Simulation summary

When WTiN [P4/nmm, #129] is calculated with DFT-PBEsol, the bulk modulus B_0 is 257 GPa.
We ran PET-OMAD-S (machine-learned potential) on delafossite ScCuO2 [R-3m, #166] and found that its bulk modulus B_0 is 143 GPa.